gas-phase reaction Zr(iBu)4 → Zr(iBu)3 + iBu / a collision-limit estimate on ωB97M(2)//PBE0-D3(BJ) (remark: not checked against measurements) / log10 of an upper bound on the high-pressure rate constant in s⁻¹ at 200 °C: -13.0 / log10 of an upper bound on the high-pressure rate constant in s⁻¹ at 300 °C: -7.1 / log10 of an upper bound on the high-pressure rate constant in s⁻¹ at 400 °C: -2.9
gas-phase reaction Zr(NMe2)3(NEt2) → Zr(NMe2)3 + NEt2 / a collision-limit estimate on CCSD(T)//PBE0-D3(BJ) (remark: not checked against measurements) / log10 of an upper bound on the high-pressure rate constant in s⁻¹ at 200 °C: -21.5 / log10 of an upper bound on the high-pressure rate constant in s⁻¹ at 300 °C: -14.3 / log10 of an upper bound on the high-pressure rate constant in s⁻¹ at 400 °C: -9.2
gas-phase reaction Li(OiPr) → Li + OiPr / a collision-limit estimate on ωB97M-V//PBE0-D3(BJ) (remark: not checked against measurements) / log10 of an upper bound on the high-pressure rate constant in s⁻¹ at 200 °C: -25.8 / log10 of an upper bound on the high-pressure rate constant in s⁻¹ at 300 °C: -18.4 / log10 of an upper bound on the high-pressure rate constant in s⁻¹ at 400 °C: -13.2
gas-phase reaction Zr(NMe2)3(iPr-amd) → Zr(NMe2)3 + iPr-amd, iPr-amd: N,N'-diisopropylacetamidinato / a collision-limit estimate on PBE0-D3(BJ) (remark: not checked against measurements) / log10 of an upper bound on the high-pressure rate constant in s⁻¹ at 200 °C: -27.1 / log10 of an upper bound on the high-pressure rate constant in s⁻¹ at 300 °C: -18.7 / log10 of an upper bound on the high-pressure rate constant in s⁻¹ at 400 °C: -12.8
gas-phase reaction MoPhF5 → MoF5 + Ph / a collision-limit estimate on ωB97M(2)//PBE0-D3(BJ) (remark: not checked against measurements) / log10 of an upper bound on the high-pressure rate constant in s⁻¹ at 200 °C: 3.0 / log10 of an upper bound on the high-pressure rate constant in s⁻¹ at 300 °C: 5.9 / log10 of an upper bound on the high-pressure rate constant in s⁻¹ at 400 °C: 7.9
gas-phase reaction GeI → Ge + I / a collision-limit estimate on PBE0-D3(BJ) (remark: not checked against measurements; spin-orbit coupling is treated only roughly) / log10 of an upper bound on the high-pressure rate constant in s⁻¹ at 200 °C: -16.5 / log10 of an upper bound on the high-pressure rate constant in s⁻¹ at 300 °C: -11.2 / log10 of an upper bound on the high-pressure rate constant in s⁻¹ at 400 °C: -7.4
gas-phase reaction SrBr2 → SrBr + Br / a collision-limit estimate on r2SCAN-D4//PBE0-D3(BJ) (remark: not checked against measurements) / log10 of an upper bound on the high-pressure rate constant in s⁻¹ at 200 °C: -30.9 / log10 of an upper bound on the high-pressure rate constant in s⁻¹ at 300 °C: -22.8 / log10 of an upper bound on the high-pressure rate constant in s⁻¹ at 400 °C: -17.1
gas-phase reaction La(OtBu)3 → La(OtBu)2 + OtBu / a collision-limit estimate on PBE0-D3(BJ) (remark: not checked against measurements) / log10 of an upper bound on the high-pressure rate constant in s⁻¹ at 200 °C: -28.4 / log10 of an upper bound on the high-pressure rate constant in s⁻¹ at 300 °C: -19.9 / log10 of an upper bound on the high-pressure rate constant in s⁻¹ at 400 °C: -14.0
the gas-phase reaction SeMe(OEt) → SeMe + OEt / a collision-limit estimate on ωB97M(2)//PBE0-D3(BJ) (remark: not checked against measurements) / log10 of an upper bound on the high-pressure rate constant in s⁻¹ at 200 °C: -6.5 / log10 of an upper bound on the high-pressure rate constant in s⁻¹ at 300 °C: -2.1 / log10 of an upper bound on the high-pressure rate constant in s⁻¹ at 400 °C: 1.0
the gas-phase reaction YCl3(NH3) → YCl3 + NH3 / a collision-limit estimate on ωB97M-V//PBE0-D3(BJ) (remark: not checked against measurements) / log10 of an upper bound on the high-pressure rate constant in s⁻¹ at 200 °C: 1.2 / log10 of an upper bound on the high-pressure rate constant in s⁻¹ at 300 °C: 4.0 / log10 of an upper bound on the high-pressure rate constant in s⁻¹ at 400 °C: 5.9
the gas-phase reaction Ga(CH2Ph)Cl2 → GaCl2 + CH2Ph / a collision-limit estimate on r2SCAN-D4//PBE0-D3(BJ) (remark: not checked against measurements) / log10 of an upper bound on the high-pressure rate constant in s⁻¹ at 200 °C: -6.5 / log10 of an upper bound on the high-pressure rate constant in s⁻¹ at 300 °C: -1.9 / log10 of an upper bound on the high-pressure rate constant in s⁻¹ at 400 °C: 1.3
gas-phase reaction B(NH2)2(NMe2) → B(NH2)(NMe2) + NH2 / a collision-limit estimate on ωB97M-V//PBE0-D3(BJ) (remark: not checked against measurements) / log10 of an upper bound on the high-pressure rate constant in s⁻¹ at 200 °C: -38.9 / log10 of an upper bound on the high-pressure rate constant in s⁻¹ at 300 °C: -28.8 / log10 of an upper bound on the high-pressure rate constant in s⁻¹ at 400 °C: -21.8
gas-phase reaction Zr(SiH3)(NMe2)3 → Zr(NMe2)3 + SiH3 / a collision-limit estimate on PBE0-D3(BJ) (remark: not checked against measurements) / log10 of an upper bound on the high-pressure rate constant in s⁻¹ at 200 °C: -11.8 / log10 of an upper bound on the high-pressure rate constant in s⁻¹ at 300 °C: -6.6 / log10 of an upper bound on the high-pressure rate constant in s⁻¹ at 400 °C: -2.9
gas-phase reaction InF3(PH3) → InF3 + PH3 / a collision-limit estimate on CCSD(T)//PBE0-D3(BJ) (remark: not checked against measurements) / log10 of an upper bound on the high-pressure rate constant in s⁻¹ at 200 °C: 7.6 / log10 of an upper bound on the high-pressure rate constant in s⁻¹ at 300 °C: 9.2 / log10 of an upper bound on the high-pressure rate constant in s⁻¹ at 400 °C: 10.3
gas-phase reaction Ni(CO)3(NH3) → Ni(CO)3 + NH3 / a collision-limit estimate on r2SCAN-D4//PBE0-D3(BJ) (remark: not checked against measurements) / log10 of an upper bound on the high-pressure rate constant in s⁻¹ at 200 °C: 8.5 / log10 of an upper bound on the high-pressure rate constant in s⁻¹ at 300 °C: 10.0 / log10 of an upper bound on the high-pressure rate constant in s⁻¹ at 400 °C: 11.1
gas-phase reaction TaMeCl4 → TaMeCl3 + Cl / a collision-limit estimate on PBE0-D3(BJ) (remark: not checked against measurements) / log10 of an upper bound on the high-pressure rate constant in s⁻¹ at 200 °C: -23.5 / log10 of an upper bound on the high-pressure rate constant in s⁻¹ at 300 °C: -16.4 / log10 of an upper bound on the high-pressure rate constant in s⁻¹ at 400 °C: -11.3
gas-phase reaction In(CF3)3 → In(CF3)2 + CF3 / a collision-limit estimate on ωB97M(2)//PBE0-D3(BJ) (remark: not checked against measurements) / log10 of an upper bound on the high-pressure rate constant in s⁻¹ at 200 °C: -8.1 / log10 of an upper bound on the high-pressure rate constant in s⁻¹ at 300 °C: -3.4 / log10 of an upper bound on the high-pressure rate constant in s⁻¹ at 400 °C: -0.1
the gas-phase reaction GaCl(NH2)2 → Ga(NH2)2 + Cl / a collision-limit estimate on CCSD(T)//PBE0-D3(BJ) (remark: not checked against measurements) / log10 of an upper bound on the high-pressure rate constant in s⁻¹ at 200 °C: -32.3 / log10 of an upper bound on the high-pressure rate constant in s⁻¹ at 300 °C: -23.8 / log10 of an upper bound on the high-pressure rate constant in s⁻¹ at 400 °C: -17.8
gas-phase reaction AsMe2Cl → AsMe2 + Cl / a collision-limit estimate on ωB97M(2)//PBE0-D3(BJ) (remark: not checked against measurements) / log10 of an upper bound on the high-pressure rate constant in s⁻¹ at 200 °C: -20.7 / log10 of an upper bound on the high-pressure rate constant in s⁻¹ at 300 °C: -14.2 / log10 of an upper bound on the high-pressure rate constant in s⁻¹ at 400 °C: -9.6
gas-phase reaction NbH5 → NbH4 + H / a collision-limit estimate on ωB97M-V//PBE0-D3(BJ) (remark: not checked against measurements) / log10 of an upper bound on the high-pressure rate constant in s⁻¹ at 200 °C: -9.4 / log10 of an upper bound on the high-pressure rate constant in s⁻¹ at 300 °C: -5.0 / log10 of an upper bound on the high-pressure rate constant in s⁻¹ at 400 °C: -1.9
gas-phase reaction Ru(dmpd)2 → Ru(dmpd) + dmpd, dmpd: 2,4-dimethylpentadienyl / a collision-limit estimate on ωB97M(2)//PBE0-D3(BJ) (remark: not checked against measurements; far from the other functionals) / log10 of an upper bound on the high-pressure rate constant in s⁻¹ at 200 °C: -34.9 / log10 of an upper bound on the high-pressure rate constant in s⁻¹ at 300 °C: -24.9 / log10 of an upper bound on the high-pressure rate constant in s⁻¹ at 400 °C: -17.9
gas-phase reaction ZnHI → ZnI + H / a collision-limit estimate on CCSD(T)//PBE0-D3(BJ) (remark: not checked against measurements) / log10 of an upper bound on the high-pressure rate constant in s⁻¹ at 200 °C: -19.7 / log10 of an upper bound on the high-pressure rate constant in s⁻¹ at 300 °C: -13.3 / log10 of an upper bound on the high-pressure rate constant in s⁻¹ at 400 °C: -8.9
gas-phase reaction WCp(CO)2(NO) → WCp(CO)(NO) + CO / a collision-limit estimate on ωB97M(2)//PBE0-D3(BJ) (remark: not checked against measurements; a ground state's spin is unsure) / log10 of an upper bound on the high-pressure rate constant in s⁻¹ at 200 °C: -9.8 / log10 of an upper bound on the high-pressure rate constant in s⁻¹ at 300 °C: -4.9 / log10 of an upper bound on the high-pressure rate constant in s⁻¹ at 400 °C: -1.5
gas-phase reaction MoCl5(OiPr) → MoCl5 + OiPr / a collision-limit estimate on ωB97M-V//PBE0-D3(BJ) (remark: not checked against measurements; unsure, as CCSD(T) disagrees) / log10 of an upper bound on the high-pressure rate constant in s⁻¹ at 200 °C: 0.8 / log10 of an upper bound on the high-pressure rate constant in s⁻¹ at 300 °C: 4.1 / log10 of an upper bound on the high-pressure rate constant in s⁻¹ at 400 °C: 6.4
gas-phase reaction Hf(MeCp)F3 → Hf(MeCp)F2 + F / a collision-limit estimate on ωB97M-V//PBE0-D3(BJ) (remark: not checked against measurements) / log10 of an upper bound on the high-pressure rate constant in s⁻¹ at 200 °C: -54.7 / log10 of an upper bound on the high-pressure rate constant in s⁻¹ at 300 °C: -42.2 / log10 of an upper bound on the high-pressure rate constant in s⁻¹ at 400 °C: -33.4
gas-phase reaction Zr(vinyl)4 → Zr(vinyl)3 + vinyl / a collision-limit estimate on ωB97M-V//PBE0-D3(BJ) (remark: not checked against measurements) / log10 of an upper bound on the high-pressure rate constant in s⁻¹ at 200 °C: -15.9 / log10 of an upper bound on the high-pressure rate constant in s⁻¹ at 300 °C: -9.9 / log10 of an upper bound on the high-pressure rate constant in s⁻¹ at 400 °C: -5.6
gas-phase reaction InMe3(NH2Me) → InMe3 + MeNH2 / a collision-limit estimate on ωB97M-V//PBE0-D3(BJ) (remark: not checked against measurements) / log10 of an upper bound on the high-pressure rate constant in s⁻¹ at 200 °C: 10.0 / log10 of an upper bound on the high-pressure rate constant in s⁻¹ at 300 °C: 11.3 / log10 of an upper bound on the high-pressure rate constant in s⁻¹ at 400 °C: 12.3
gas-phase reaction Si(NMe2)2(OH)2 → Si(NMe2)2(OH) + OH / a collision-limit estimate on r2SCAN-D4//PBE0-D3(BJ) (remark: not checked against measurements) / log10 of an upper bound on the high-pressure rate constant in s⁻¹ at 200 °C: -40.4 / log10 of an upper bound on the high-pressure rate constant in s⁻¹ at 300 °C: -30.1 / log10 of an upper bound on the high-pressure rate constant in s⁻¹ at 400 °C: -22.8
gas-phase reaction [AgBr]2 → 2 AgBr / a collision-limit estimate on ωB97M(2)//PBE0-D3(BJ) (remark: not checked against measurements) / log10 of an upper bound on the high-pressure rate constant in s⁻¹ at 200 °C: -4.4 / log10 of an upper bound on the high-pressure rate constant in s⁻¹ at 300 °C: -0.7 / log10 of an upper bound on the high-pressure rate constant in s⁻¹ at 400 °C: 2.0
gas-phase reaction Si(NMe2)4 → Si(NMe2)3 + NMe2 / a collision-limit estimate on ωB97M(2)//PBE0-D3(BJ) (remark: not checked against measurements) / log10 of an upper bound on the high-pressure rate constant in s⁻¹ at 200 °C: -24.8 / log10 of an upper bound on the high-pressure rate constant in s⁻¹ at 300 °C: -16.8 / log10 of an upper bound on the high-pressure rate constant in s⁻¹ at 400 °C: -11.1
gas-phase reaction Cu(hfac)2(py) → Cu(hfac)2 + pyridine, hfac: hexafluoroacetylacetonato, py: pyridine / a collision-limit estimate on r2SCAN-D4//PBE0-D3(BJ) (remark: not checked against measurements) / log10 of an upper bound on the high-pressure rate constant in s⁻¹ at 200 °C: 9.9 / log10 of an upper bound on the high-pressure rate constant in s⁻¹ at 300 °C: 11.3 / log10 of an upper bound on the high-pressure rate constant in s⁻¹ at 400 °C: 12.3
the gas-phase reaction AsMe2Et → AsMe2 + Et / a collision-limit estimate on ωB97M(2)//PBE0-D3(BJ) (remark: not checked against measurements) / log10 of an upper bound on the high-pressure rate constant in s⁻¹ at 200 °C: -10.1 / log10 of an upper bound on the high-pressure rate constant in s⁻¹ at 300 °C: -4.9 / log10 of an upper bound on the high-pressure rate constant in s⁻¹ at 400 °C: -1.3